Calculated properties

When Li₃AgGe (lithium silver germanide) [R3m] is calculated with r²SCAN+rVV10, the formation energy is -0.3 eV/atom. When SnHgCu₂TeS₃ [Cm] is calculated with r²SCAN, the formation energy is -0.3 eV/atom. We ran r²SCAN on a (011̄3)-oriented surface of Pd₄Cu₃Al₂ intermetallic [P3̄m1] and found that its surface energy is 1.6 J/m2. When MnScGaS₄ (manganese scandium gallium sulfide) [Pnma] is calculated with Boltzmann equation in r²SCAN (remark: without scattering by spins), the ratio of the best direction's lattice thermal conductivity to the worst's at 300 K by the Boltzmann equation in r2SCAN is 1.54, the lattice thermal conductivity in its worst direction at 300 K by the Boltzmann equation in r2SCAN is 2.40 W/(m K) and the mean lattice thermal conductivity in r2SCAN at 300 K is 3.18 W/(m K).